First-principles data

We ran hybrid DFT (HSE06) on the (110) facet of SnPb4S5 (I4/m) (6.6-Å-thick slab) and found that its ionisation energy is 4.4 eV.